Simulation summary

- a bilayer of GaSe-type Ga2SSe (S-Ga-Ga-Se from the bottom) on H-MoTe2 with its upper layer shifted 1/6 of the cell's long diagonal from AbA AccA stacking, sites lettered from the bottom, anions in capitals, strained to a common lattice, AbA BaaB is at 1/3: r2SCAN+rVV10 (remark: not checked against measurements) energy relative to AbA BaaB stacking 45.30 meV per unit cell, perpendicular distance between facing atomic planes of neighbouring layers 3.759 Å, potential step (top vacuum minus bottom vacuum) 244.7 mV